Calculated properties

| Compound | Symmetry | Functional | Density of electronic states g(E) within roughly 0.4 eV on either side of the Fermi level [states/eV per atom] |
|---|---|---|---|
| Au2Ca | Imma, no. 74 | LDA | 0.331 |
| AlTi2C MAX phase | - | SCAN | 0.362 |